DFT results

1. Cs₄RbAgO₂Te [P4/mmm]: AM05 (remark: doubtful: it includes the strain energy of another functional's geometry) energy of mixing from Cs5AgO2Te and Rb5AgO2Te in the P4/mmm structure 5.944 meV/atom